Computed values

| Crystal | Space group | Method | Result |
|---|---|---|---|
| La2PtCuGe4 | Amm2 | r2SCAN | C44 57.3 GPa; C55 58.9 GPa; C66 46.5 GPa |
| ZrIr7 | Fm-3m | r2SCAN | C11 532 GPa; C12 228 GPa; C44 249 GPa |